DFT results

gas-phase dissociative electron attachment e⁻ + iPr-fmd → (CH3)2CHNCHN⁻ + iPr, parent molecule: the neutral radical of the N,N'-diisopropylformamidinato ligand by PBE0-D3(BJ)//ωB97X-D3(BJ) (remark: not checked against measurements) -> thermochemical threshold Eth(0 K) 1.31 eV
gas-phase dissociative ionization e⁻ + TaCl4(OiPr) → TaCl4⁺ + OiPr + 2 e⁻ by ωB97M-V//ωB97X-D3(BJ) (remark: not checked against measurements) -> thermochemical threshold Eth(0 K) 11.38 eV
reaction Nb(OH)₂(g) + e⁻ → Nb(OH)(g) + OH⁻(g) by ωB97M-V//ωB97X-D3(BJ) (remark: not checked against measurements) -> thermochemical threshold Eth(0 K) 3.81 eV
the gas-phase dissociative electron attachment e⁻ + Sn(dmamp)2 → Sn(dmamp) + dmamp⁻, dmamp: 1-dimethylamino-2-methyl-2-propoxo by ωB97M-V//ωB97X-D3(BJ) (remark: not checked against measurements) -> thermochemical threshold Eth(0 K) 2.15 eV
gas-phase EI fragmentation MoO₂Br + e⁻ → [MoO₂]⁺ + Br + 2e⁻ by ωB97M-V//ωB97X-D3(BJ) (remark: not checked against measurements) -> thermochemical threshold Eth(0 K) 12.46 eV
gas-phase dissociative ionization e⁻ + MeCN → CMe⁺ + N + 2 e⁻, parent molecule: acetonitrile by B2GP-PLYP-D3(BJ)//ωB97X-D3(BJ) (remark: this method's mean absolute error is over its lab check's limit) -> thermochemical threshold Eth(0 K) 17.74 eV
polar dissociation of an isolated WS₃ molecule to WS₂⁺ and S⁻ by electron impact by CCSD(T)//ωB97X-D3(BJ) (remark: not checked against measurements; some of this molecule's thresholds have a large triples correction) -> thermochemical threshold Eth(0 K) 10.72 eV
gas-phase dissociative ionization e⁻ + YCl2(NHMe) → YCl2 + NHMe⁺ (rearranged) + 2 e⁻ by ωB97M-V//ωB97X-D3(BJ) (remark: not checked against measurements) -> thermochemical threshold Eth(0 K) 9.98 eV